Formula & Symmetry & Theory & States at the Fermi level [per eV per atom] \\
\hline
hexagonal Mg₅Au₃In & P6₃/mcm & r²SCAN & 0.24 \\
HfPd2Bi & P4/mmm & r²SCAN & 0.34 \\
cubic Sr₃Ir₄Zn₄ & I4̄3m & r²SCAN & 0.071 \\
tetragonal BaMg₄Ge₃ & P4/mmm & r²SCAN & 0.072 \\
tetragonal Mn₅Si₃ & I4/mcm & r²SCAN & 0.50 \\
trigonal BaCd₂SbAs & P3m1 & r2SCAN+rVV10 & 0.004 \\
orthorhombic Y₃RuZn & Fmmm & r²SCAN & 0.75 \\
hexagonal CrZn₁₅ & P6̄m2 & r²SCAN & 0.22 \\
Mn2Rh3Pt4 & C2/m & r²SCAN & 0.97 \\
monoclinic SrCa₄Au₂ & P2₁/m & r²SCAN & 0.83 \\
monoclinic HfPd₈Sn₂ & C2/m & r²SCAN & 0.45 \\
Zr6C4Sb & Cmcm & r²SCAN & 0.19 \\
InSb2Se3 & P-3m1 & r2SCAN+rVV10 & 0.013 \\
tetragonal Ta₈Fe & I4/mmm & r²SCAN & 1.03 \\
Cr2GeVTe6 & R3 & r2SCAN+rVV10 & 0.37 \\
cubic La₄CoGa₁₂ & Im3̄m & r²SCAN & 0.41 \\
CoNiZn2 & P4/mmm & r²SCAN & 0.30 \\
orthorhombic HfNb₃B₄ & Pmm2 & r²SCAN & 0.23 \\
hexagonal CaCdSn & P6̄2m & r²SCAN & 0.11 \\
hexagonal MgZrAl & P6̄2m & r²SCAN & 0.58 \\
tetragonal SrMg₄Sn₂ & P4₂/mnm & r²SCAN & 0.38 \\
rhombohedral Cr₃C₂ & R3̄c & r²SCAN & 0.57 \\
tetragonal BaGa₄Ge₃ & P4/mmm & r²SCAN & 0.28 \\
cubic BaIrGe & P2₁3 & r²SCAN & 0.70 \\
V2GaN & P63/mmc & r²SCAN & 0.68 \\
Sc2ZrGaO & P4/mmm & r²SCAN & 0.67 \\
rhombohedral MgSn₃Se₄ & R3̄m & r2SCAN+rVV10 & 0.014 \\
hexagonal HfZrSi & P6̄2m & r²SCAN & 0.41 \\
Ta2V2AuC3 & P63/mmc & r²SCAN & 0.63 \\
monoclinic Sr₃Pd₃Au & C2/m & r²SCAN & 0.31 \\
orthorhombic Yb₂S₃ & Pnma & r²SCAN & 0.81 \\
tetragonal Ba₂Pd₇ZnP₃ & I4̄m2 & r²SCAN & 0.48 \\